[DFT (r2SCAN)] hafnium tantalum zirconium nitride HfTa₂Zr₃N₆ (P6̄m2): formation energy = -1.64 eV per atom
[PET-OMAD-S (machine-learned potential)] Mg-Ru-Al compound MgRu₂Al₃ (P4/mmm): shear modulus (Hill average) = 84.66 GPa, Young's modulus (Hill average) = 208.7 GPa, elastic constant C11 = 248.9 GPa, elastic constant C12 = 92.05 GPa, elastic constant C13 = 88.79 GPa, elastic constant C33 = 160.2 GPa
[DFT (r2SCAN)] francium silver copper selenide FrAgCu₂Se₂ (C2/m), -1% biaxial strain in the (010) plane: static dielectric constant = 6.5
[PET-OMat-S (machine-learned potential)] Ir-Pt-Ag compound IrPt₂Ag (Pmmm): lowest optical phonon at the zone centre (negative if imaginary) = 88.71 cm⁻¹
[DFT (PBEsol)] Be2Pb3S3Se2 (R-3m) (remark: without LO-TO splitting): highest zone-center phonon frequency = 349 cm⁻¹
[hybrid DFT (HSE06)] LaSeO₃H (P2₁/m): computed band gap = 4.21 eV
[HSE06+D3(BJ)] AuSI (P1̄): volume = 26.6 Å³ per atom
[PET-OMat-S (machine-learned potential)] Mn₂Ca₂Ge₂C (C2/m): lowest optical phonon at the zone centre (negative if imaginary) = 116.5 cm⁻¹